Compound, Space group, Case, Theory, Remark, Result
gas-phase reaction Mn(iPr-amd)2 + HF → MnF(iPr-amd) + HiPr-amd, -, "iPr-amd: N,N'-diisopropylacetamidinato", ωB97M(2)//PBE0-D3(BJ), not checked against measurements, "heat of reaction at 298 K (ΔH, negative if exothermic) 4.2 kJ mol⁻¹"
"cerium-doped Hf0.5Zr0.5O2, monoclinic P21/c polymorph, 6.25% cation-site doping", -, "εxx = εyy = +3% referred to the polar phase's (111) plane, this phase's own lowest-energy orientation, one SQS realization, Hf15Zr15Ce2O64", r2SCAN+rVV10, not checked against measurements, smallest pseudocubic lattice constant 5.008 Å; intermediate-length cell edge in the pseudocubic setting 5.164 Å; longest pseudocubic lattice parameter 5.364 Å
reaction MnO3Cl(g) + e⁻ → MnO2Cl⁺(g) + O(g) + 2e⁻, -, -, r2SCAN-D4//ωB97X-D3(BJ), not checked against measurements; the double hybrid and the other functionals disagree, 0 K thermochemical threshold energy 14.57 eV
TaRuSi, Ima2, "r2SCAN structure, axes c < a < b", PBEsol + Boltzmann transport with a constant mean free path, not checked against measurements, transverse orbital magnetoresistance Δρ/ρ at Bλ = 100 T nm (averaged over three axes) 3.0 %; transverse orbital magnetoresistance Δρ/ρ at Bλ = 1000 T nm (averaged over three axes) 100 %; ordinary (orbital) longitudinal magnetoresistance averaged over three axes at a field–mean-free-path product of 100 T nm 0.94 %; ordinary (orbital) longitudinal magnetoresistance averaged over three axes at a field–mean-free-path product of 1000 T nm 19 %
clean GaSb(110), -, "reaction Bi (adatom) + Sb (top layer) → Bi (top layer) + Sb (adatom) (an adatom's exchange into the top layer), 1.58 nm² cell", rev-vdW-DF2//r2SCAN+rVV10, not checked against measurements, reaction energy 0.21 eV
aqueous Ge-O scission with HF as the etching species (GeH2(SiH3)-OH cluster for SiGe), -, "with 3 extra explicit water molecules and 1 M etchant, via an associative route", PBE0-D3(BJ)/SMD//B3LYP-D4, "this method missed its lab check; no saddle was found, so a constrained structure stands in for it", ΔG‡(TS2) with respect to the separated reactants for Ge–O bond scission at 25 °C 19.5 kJ mol⁻¹
amorphous SiO2 with 4.1 OH per nm², -, "reaction [C2H3O2]* + Hf(OiPr)4 → OiPr* + [C2H3O2]Hf(OiPr)3 (Hf(OiPr)4 = tetraisopropoxohafnium) at a full inhibitor layer of acetic acid (bound by AcOH + OH* → C2H3O2* + H2O; 3.4 per nm²), 1.45 nm² cell, gas at 10 Pa", transition-state theory on rev-vdW-DF2//r2SCAN+rVV10, not checked against measurements; an unconfirmed saddle; one patch of a glass that a learned potential made; the slab has a lower form; with estimated vibrations, log10(k/s⁻¹) from the adsorbed state at 250 °C 5.0
anatase TiO2 supercell of 16 formula units with 2 Ti replaced by Dy and 1 O vacancy, -, "stress-free P1 structure, lowest-energy arrangement identified, parent anatase axes, a ≤ b", PBEsol, not checked against measurements; the anatase cell is probably only metastable; functionals disagree on whether it's polar; includes local shifts around the defects, average a-axis polar displacement of titanium atoms 0.008 Å; average Ti polar off-centering along b 0.010 Å; average polar shift of Ti in the c direction 0.011 Å